DFT results

Task: estimate the r2SCAN+rVV10 result for an individual Zr atom on the (100) surface of Au (remark: the adatom is metastable, as it's lower once it enters or rearranges the surface).
Answer: nearest-neighbor Au distance at the lowest-energy site 2.63 Å, zad − z_top(clean) at the lowest-energy site 1.24 Å, Bader charge at the preferred adsorption site 1.71 e and absolute Hirshfeld spin moment of the adatom at its most stable site 0.00 Bohr magnetons